O vacancy near the interface of HfO2/SiO2 on Si(001), 0.1 Å into the amorphous HfO2 from interface 2, the first interface of SiO2 with HfO2, total charge +1, reaction: H in the O vacancy → the vacancy + H on a nearby anion by HISS + transition-state theory with a kT/h prefactor (remark: one path at one site in one model; not checked against measurements) → log10 k_f (k_f in s⁻¹, ZPE-corrected) at 125 °C -13.1, log10 k_f (k_f in s⁻¹, ZPE-corrected) at 400 °C -2.3
an O vacancy near the interface of amorphous Al2O3 on amorphous InGaZnO4, 6.6 Å into the amorphous InGaZnO4 from interface 2, total charge +2, reaction: H in the O vacancy + H on a nearby anion → the vacancy + H2 by HISS + transition-state theory with a kT/h prefactor (remark: one path at one site in one model; the reactants have a lower arrangement; not checked against measurements) → log10 k_f (k_f in s⁻¹, ZPE-corrected) at 125 °C 8.8, log10 k_f (k_f in s⁻¹, ZPE-corrected) at 400 °C 10.7
a regular Hf-O bond near the interface of monoclinic HfO2(001) on amorphous SiO2, 0.3 Å into the monoclinic HfO2 from interface 1, total charge 0, reaction: Hf-O + H2O → Hf-OH + H-O by HSE06 + transition-state theory with a kT/h prefactor (remark: one path at one site in one model; not checked against measurements) → log10 k_f (k_f in s⁻¹, ZPE-corrected) at 125 °C -4.1, log10 k_f (k_f in s⁻¹, ZPE-corrected) at 400 °C 3.1, zero-point-corrected log10 of the reverse reaction rate in s⁻¹ at 125 °C 2.9, zero-point-corrected log10 of the reverse reaction rate in s⁻¹ at 400 °C 7.2
N dangling bond (backed by two Si) near the interface of nitrided SiO2 on Si0.75Ge0.25(110) strained to Si, 0.3 Å into the amorphous SiO2 from interface 2, total charge +1, reaction: N-H + H in a bond of the channel → bare N + H2 by HSE06 + transition-state theory with a kT/h prefactor (remark: one path at one site in one model; a route with other bond changes is lower; not checked against measurements) → log10 k_f (k_f in s⁻¹, ZPE-corrected) at 125 °C -15.8, log10 k_f (k_f in s⁻¹, ZPE-corrected) at 400 °C -3.8
a regular In-O bond near the interface of amorphous Al2O3 on amorphous In3GaZn2O8, 3.3 Å into the amorphous In3GaZn2O8 from interface 2, total charge 0, reaction: among the atoms of In-O + HF, a step that breaks Zn-O and O-H and forms Zn-O, Zn-O and O-H by HSE06 + transition-state theory with a kT/h prefactor (remark: one path at one site in one model; a more direct path may be much lower; not checked against measurements) → log10 k_f (k_f in s⁻¹, ZPE-corrected) at 125 °C 0.4, log10 k_f (k_f in s⁻¹, ZPE-corrected) at 400 °C 5.7, zero-point-corrected log10 of the reverse reaction rate in s⁻¹ at 125 °C -3.4, zero-point-corrected log10 of the reverse reaction rate in s⁻¹ at 400 °C 3.5
regular Hf-O bond near the interface of orthorhombic Hf0.5Zr0.5O2(100) on amorphous SiO2, 0.2 Å into the orthorhombic Hf0.5Zr0.5O2 from interface 1, total charge 0, reaction: Hf-O + H2 → Hf-H + H-O by r2SCAN+rVV10 + transition-state theory with a kT/h prefactor (remark: one path at one site in one model; not checked against measurements) → log10 k_f (k_f in s⁻¹, ZPE-corrected) at 125 °C -19.4, log10 k_f (k_f in s⁻¹, ZPE-corrected) at 400 °C -6.0, zero-point-corrected log10 of the reverse reaction rate in s⁻¹ at 125 °C -10.3, zero-point-corrected log10 of the reverse reaction rate in s⁻¹ at 400 °C -0.6
regular O atom near the a-Al2O3/a-InGaZn4O7 interface, 6.4 Å into the amorphous InGaZn4O7 from interface 1, total charge +1, reaction: O-H → H on another O, sought towards the channel's middle by r2SCAN + transition-state theory with a kT/h prefactor (remark: one path at one site in one model; not checked against measurements) → log10 k_f (k_f in s⁻¹, ZPE-corrected) at 125 °C 7.5, log10 k_f (k_f in s⁻¹, ZPE-corrected) at 400 °C 10.0
a regular Zn-O bond near the interface of amorphous SiO2 on amorphous InGaZnO4, 0.6 Å into the amorphous SiO2 from interface 1, total charge 0, reaction: Zn-O + HF → Zn-F + H-O by HISS + transition-state theory with a kT/h prefactor (remark: one path at one site in one model; an end point may not be fully relaxed; not checked against measurements) → log10 k_f (k_f in s⁻¹, ZPE-corrected) at 125 °C -2.7, log10 k_f (k_f in s⁻¹, ZPE-corrected) at 400 °C 3.9
dangling Ge orbital (three Ge back-bond partners) close to the boundary between a nitrided GeO2 dielectric and (001)-oriented Ge, 0.9 Å into the Ge from interface 2, total charge 0, reaction: Ge• + H2 → Ge-H + H by r2SCAN + transition-state theory with a kT/h prefactor (remark: one path at one site in one model; the released atom ends up bonded, not free; not checked against measurements) → log10 k_f (k_f in s⁻¹, ZPE-corrected) at 125 °C -5.8, log10 k_f (k_f in s⁻¹, ZPE-corrected) at 400 °C 2.1, zero-point-corrected log10 of the reverse reaction rate in s⁻¹ at 125 °C 5.5, zero-point-corrected log10 of the reverse reaction rate in s⁻¹ at 400 °C 8.8
near-interface oxygen vacancy in a-HfO2/a-InGa3Zn2O8, 2.6 Å into the amorphous InGa3Zn2O8 from interface 2, total charge 0, reaction: the O vacancy + H2 → 2 H on its cations by HSE06 + transition-state theory with a kT/h prefactor (remark: one path at one site in one model; the H2 is bound to the site; not checked against measurements) → log10 k_f (k_f in s⁻¹, ZPE-corrected) at 125 °C 9.0, log10 k_f (k_f in s⁻¹, ZPE-corrected) at 400 °C 10.8, zero-point-corrected log10 of the reverse reaction rate in s⁻¹ at 125 °C -1.4, zero-point-corrected log10 of the reverse reaction rate in s⁻¹ at 400 °C 4.7
vacant N site near the boundary between SiO2 and GaN(1-100), 1.7 Å into the GaN from interface 1, total charge +2, reaction: H in the N vacancy → the vacancy + H on a nearby anion by r2SCAN + transition-state theory with a kT/h prefactor (remark: one path at one site in one model; may include a change elsewhere in the stack; not checked against measurements) → log10 k_f (k_f in s⁻¹, ZPE-corrected) at 125 °C -7.9, log10 k_f (k_f in s⁻¹, ZPE-corrected) at 400 °C 0.8, zero-point-corrected log10 of the reverse reaction rate in s⁻¹ at 125 °C -5.2, zero-point-corrected log10 of the reverse reaction rate in s⁻¹ at 400 °C 2.4
a Si dangling bond (backed by one Ge, one O and one Si) near the interface of HfO2/SiO2 on Si0.5Ge0.5(001) strained to Si, 0.7 Å into the Si0.5Ge0.5 from interface 1, the upper (001) face of Si0.5Ge0.5 against SiO2, total charge 0, reaction: Si• + H2 → Si-H + H by r2SCAN + transition-state theory with a kT/h prefactor (remark: one path at one site in one model; the released atom ends up bonded, not free; the same calculation in HSE06 missed its lab check) → log10 k_f (k_f in s⁻¹, ZPE-corrected) at 125 °C 3.4, log10 k_f (k_f in s⁻¹, ZPE-corrected) at 400 °C 7.5, zero-point-corrected log10 of the reverse reaction rate in s⁻¹ at 125 °C 6.4, zero-point-corrected log10 of the reverse reaction rate in s⁻¹ at 400 °C 9.3
dangling bond on an N atom bonded to two Si and one Ga, near Si3N4/polar-Al0.25Ga0.75N interfaces, 1.4 Å into the amorphous Si3N4 from interface 1, the metal face, (0001), of Al0.25Ga0.75N against Si3N4, total charge 0, reaction: N• + H2 → N-H + H by LC-ωPBE + transition-state theory with a kT/h prefactor (remark: one path at one site in one model; the dangling bond's spin starts on another atom; an end point may not be fully relaxed; not checked against measurements) → log10 k_f (k_f in s⁻¹, ZPE-corrected) at 125 °C 4.3, log10 k_f (k_f in s⁻¹, ZPE-corrected) at 400 °C 8.1, zero-point-corrected log10 of the reverse reaction rate in s⁻¹ at 125 °C 2.6, zero-point-corrected log10 of the reverse reaction rate in s⁻¹ at 400 °C 7.0
near-interface oxygen vacancy in a-HfO2/a-In2O3, 0.0 Å into the amorphous HfO2 from interface 1, total charge +1, reaction: H in the O vacancy → the vacancy + H on a nearby anion by HISS + transition-state theory with a kT/h prefactor (remark: one path at one site in one model; an end point may not be fully relaxed; may include a change elsewhere in the stack; more than one step, with one saddle converged; not checked against measurements) → log10 k_f (k_f in s⁻¹, ZPE-corrected) at 125 °C -16.3, log10 k_f (k_f in s⁻¹, ZPE-corrected) at 400 °C -4.2
O vacancy near the interface of Hf0.5Zr0.5O2/SiO2 on Si(001), 1.1 Å into the amorphous Hf0.5Zr0.5O2 from interface 2, the first interface of SiO2 with Hf0.5Zr0.5O2, total charge +1, reaction: H in the O vacancy → the vacancy + H on a nearby anion by r2SCAN + transition-state theory with a kT/h prefactor (remark: one path at one site in one model; not checked against measurements) → log10 k_f (k_f in s⁻¹, ZPE-corrected) at 125 °C -26.7, log10 k_f (k_f in s⁻¹, ZPE-corrected) at 400 °C -10.3, zero-point-corrected log10 of the reverse reaction rate in s⁻¹ at 125 °C 8.2, zero-point-corrected log10 of the reverse reaction rate in s⁻¹ at 400 °C 10.3
near-interface Si dangling bond with three O neighbours in SiO2 on the polar 4H-SiC surfaces, 4.6 Å into the amorphous SiO2 from interface 1, the Si face, (0001), of 4H-SiC against SiO2, total charge 0, reaction: Si-H + H′2 → Si-H′ + HH′ by HISS + transition-state theory with a kT/h prefactor (remark: one path at one site in one model; the same calculation in HSE06 missed its lab check) → log10 k_f (k_f in s⁻¹, ZPE-corrected) at 125 °C -25.8, log10 k_f (k_f in s⁻¹, ZPE-corrected) at 400 °C -9.7, zero-point-corrected log10 of the reverse reaction rate in s⁻¹ at 125 °C -25.6, zero-point-corrected log10 of the reverse reaction rate in s⁻¹ at 400 °C -9.6
O dangling bond with two Hf back bonds close to the interface of amorphous HfO2 on monolayer WSe2, 1.2 Å into the amorphous HfO2 from interface 2, total charge 0, reaction: O-H → bare O + H on a nearby anion by HISS + transition-state theory with a kT/h prefactor (remark: one path at one site in one model; may include a change elsewhere in the stack; not checked against measurements) → log10 k_f (k_f in s⁻¹, ZPE-corrected) at 125 °C 9.2, log10 k_f (k_f in s⁻¹, ZPE-corrected) at 400 °C 11.0
Si dangling bond (backed by two N and one O) near the interface of SiO2 on Si3N4, 0.7 Å into the amorphous Si3N4 from interface 2, total charge 0, reaction: Si-H → bare Si + H on a nearby anion by HISS + transition-state theory with a kT/h prefactor (remark: one path at one site in one model; more than one step, with one saddle converged; not checked against measurements) → log10 k_f (k_f in s⁻¹, ZPE-corrected) at 125 °C -21.1, log10 k_f (k_f in s⁻¹, ZPE-corrected) at 400 °C -6.9, zero-point-corrected log10 of the reverse reaction rate in s⁻¹ at 125 °C -10.1, zero-point-corrected log10 of the reverse reaction rate in s⁻¹ at 400 °C -0.5
ordinary Zn–O bond in the vicinity of the interface of amorphous Al2O3 on amorphous InGa3Zn2O8, 1.6 Å into the amorphous InGa3Zn2O8 from interface 1, total charge 0, reaction: Zn-O + H2 → Zn-H + H-O by RPBE + transition-state theory with a kT/h prefactor (remark: one path at one site in one model; not checked against measurements) → log10 k_f (k_f in s⁻¹, ZPE-corrected) at 125 °C 8.4, log10 k_f (k_f in s⁻¹, ZPE-corrected) at 400 °C 10.5
Ge_2O≡Ge dangling bond near the Ge(001)/Al2O3 interface, 0.9 Å into the Ge from interface 1, the upper (001) face of Ge against Al2O3, total charge +1, reaction: Ge-H + H on an anion → bare Ge + H2 by HISS + transition-state theory with a kT/h prefactor (remark: one path at one site in one model; the bonds that change differ from those named; not checked against measurements) → log10 k_f (k_f in s⁻¹, ZPE-corrected) at 125 °C -11.7, log10 k_f (k_f in s⁻¹, ZPE-corrected) at 400 °C -1.4
interface between Si4O5N2 and Si(001), Si dangling bond (backed by three Si, a centre of the Pb family) near the interface, 0.9 Å into the Si from interface 1, total charge 0, reaction: Si-H + HF → Si-F + H2 by r2SCAN+rVV10 + transition-state theory with a kT/h prefactor (remark: one path at one site in one model; the reactants have a lower arrangement; not checked against measurements) → log10 k_f (k_f in s⁻¹, ZPE-corrected) at 125 °C -2.6, log10 k_f (k_f in s⁻¹, ZPE-corrected) at 400 °C 4.0
a regular In-O bond near the interface of amorphous HfO2 on amorphous In3GaZn2O8, 2.3 Å into the amorphous In3GaZn2O8 from interface 1, total charge 0, reaction: In-O + H2 → In-H + H-O by HSE06 + transition-state theory with a kT/h prefactor (remark: one path at one site in one model; the bonds that change differ from those named; not checked against measurements) → log10 k_f (k_f in s⁻¹, ZPE-corrected) at 125 °C 0.0, log10 k_f (k_f in s⁻¹, ZPE-corrected) at 400 °C 5.5, zero-point-corrected log10 of the reverse reaction rate in s⁻¹ at 125 °C 9.4, zero-point-corrected log10 of the reverse reaction rate in s⁻¹ at 400 °C 11.1
near-interface oxygen vacancy in a-HfO2/a-InGaZn4O7, 0.9 Å into the amorphous InGaZn4O7 from interface 2, total charge +1, reaction: H in the O vacancy → the vacancy + H on a nearby anion by HISS + transition-state theory with a kT/h prefactor (remark: one path at one site in one model; not checked against measurements) → log10 k_f (k_f in s⁻¹, ZPE-corrected) at 125 °C -3.6, log10 k_f (k_f in s⁻¹, ZPE-corrected) at 400 °C 3.4, zero-point-corrected log10 of the reverse reaction rate in s⁻¹ at 125 °C -2.0, zero-point-corrected log10 of the reverse reaction rate in s⁻¹ at 400 °C 4.3
ordinary bond between two As atoms in the near-interface region of Al2O3 on (001)-oriented, As-terminated GaAs, 1.0 Å into the GaAs from interface 1, the upper As-terminated (001) face of GaAs against Al2O3, total charge 0, reaction: As-As + H2O → As-OH + H-As by HSE06 + transition-state theory with a kT/h prefactor (remark: one path at one site in one model; an end point may not be fully relaxed; not checked against measurements) → log10 k_f (k_f in s⁻¹, ZPE-corrected) at 125 °C -10.0, log10 k_f (k_f in s⁻¹, ZPE-corrected) at 400 °C -0.4, zero-point-corrected log10 of the reverse reaction rate in s⁻¹ at 125 °C 5.6, zero-point-corrected log10 of the reverse reaction rate in s⁻¹ at 400 °C 8.8
Si dangling bond (backed by one Ge, one O and one Si) near the interface of HfO2/SiO2 on Si0.75Ge0.25(001) strained to Si, 0.6 Å into the Si0.75Ge0.25 from interface 1, the upper (001) face of Si0.75Ge0.25 against SiO2, total charge 0, reaction: Si-H + NH3 → Si-NH2 + H2 by r2SCAN+rVV10 + transition-state theory with a kT/h prefactor (remark: one path at one site in one model; an end point may not be fully relaxed; not checked against measurements) → log10 k_f (k_f in s⁻¹, ZPE-corrected) at 125 °C -32.1, log10 k_f (k_f in s⁻¹, ZPE-corrected) at 400 °C -13.5
Ge dangling bond backed by two Si and one Ge near the interface of SiO2 on relaxed Si0.25Ge0.75(001), 1.4 Å into the Si0.25Ge0.75 from interface 1, total charge 0, reaction: Ge• + H2 → Ge-H + H by r2SCAN + transition-state theory with a kT/h prefactor (remark: one path at one site in one model; the released atom ends up bonded, not free; the same calculation in HSE06 missed its lab check) → log10 k_f (k_f in s⁻¹, ZPE-corrected) at 125 °C -2.3, log10 k_f (k_f in s⁻¹, ZPE-corrected) at 400 °C 4.1, zero-point-corrected log10 of the reverse reaction rate in s⁻¹ at 125 °C 1.0, zero-point-corrected log10 of the reverse reaction rate in s⁻¹ at 400 °C 6.1
near-interface As dangling bond back-bonded to one Al, one Ga and one In in Al2O3/As-terminated In0.5Ga0.5As(001), 1.1 Å into the In0.5Ga0.5As from interface 1, the upper As-terminated (001) face of In0.5Ga0.5As against Al2O3, total charge -1, reaction: As-H + H in a bond of the channel → bare As + H2 by HISS + transition-state theory with a kT/h prefactor (remark: one path at one site in one model; the bonds that change differ from those named; the H2 is bound to the site; not checked against measurements) → log10 k_f (k_f in s⁻¹, ZPE-corrected) at 125 °C -2.9, log10 k_f (k_f in s⁻¹, ZPE-corrected) at 400 °C 3.8
interface between Si2N2O and Si(001), Si dangling bond (backed by three Si, a centre of the Pb family) near the interface, 0.8 Å into the Si from interface 1, total charge +1, reaction: among the atoms of Si-H + H in a bond of the channel, a step that breaks Si-H and forms Si-Si and H-H by r2SCAN + transition-state theory with a kT/h prefactor (remark: one path at one site in one model; a more direct path may be much lower; the same calculation in HSE06 missed its lab check) → log10 k_f (k_f in s⁻¹, ZPE-corrected) at 125 °C -1.2, log10 k_f (k_f in s⁻¹, ZPE-corrected) at 400 °C 4.8, zero-point-corrected log10 of the reverse reaction rate in s⁻¹ at 125 °C 6.9, zero-point-corrected log10 of the reverse reaction rate in s⁻¹ at 400 °C 9.6
a regular Zn-O bond near the interface of amorphous HfO2 on amorphous InGaZnO4, 0.4 Å into the amorphous HfO2 from interface 1, total charge 0, reaction: Zn-O + H2 → Zn-H + H-O by r2SCAN + transition-state theory with a kT/h prefactor (remark: one path at one site in one model; the reactants have a lower arrangement; not checked against measurements) → log10 k_f (k_f in s⁻¹, ZPE-corrected) at 125 °C 4.5, log10 k_f (k_f in s⁻¹, ZPE-corrected) at 400 °C 8.2
two-Si-backed N dangling-bond trap near the Si3N4-on-Si(001) interface, 0.4 Å into the Si from interface 1, total charge 0, reaction: N• + H2 → N-H + H by HSE06 + transition-state theory with a kT/h prefactor (remark: one path at one site in one model; the released atom ends up bonded, not free; the reactants have a lower arrangement; not checked against measurements) → log10 k_f (k_f in s⁻¹, ZPE-corrected) at 125 °C 10.6, log10 k_f (k_f in s⁻¹, ZPE-corrected) at 400 °C 11.8
As dangling bond bonded to three Ga in the HfO2/GaAs(110) interfacial region, 1.2 Å into the GaAs from interface 2, the lower (110) face of GaAs against HfO2, total charge 0, reaction: As• + H2 → As-H + H by RPBE + transition-state theory with a kT/h prefactor (remark: one path at one site in one model; the released atom ends up bonded, not free; not checked against measurements) → log10 k_f (k_f in s⁻¹, ZPE-corrected) at 125 °C 6.0, log10 k_f (k_f in s⁻¹, ZPE-corrected) at 400 °C 9.0, zero-point-corrected log10 of the reverse reaction rate in s⁻¹ at 125 °C 7.4, zero-point-corrected log10 of the reverse reaction rate in s⁻¹ at 400 °C 9.9
O₂Si≡Si• centre near the SiO2/Si(110) interface, 1.4 Å into the amorphous SiO2 from interface 1, total charge 0, reaction: Si• + HCl → Si-Cl + H by LC-ωPBE + transition-state theory with a kT/h prefactor (remark: one path at one site in one model; not checked against measurements) → log10 k_f (k_f in s⁻¹, ZPE-corrected) at 125 °C 3.3, log10 k_f (k_f in s⁻¹, ZPE-corrected) at 400 °C 7.5, zero-point-corrected log10 of the reverse reaction rate in s⁻¹ at 125 °C -1.1, zero-point-corrected log10 of the reverse reaction rate in s⁻¹ at 400 °C 4.9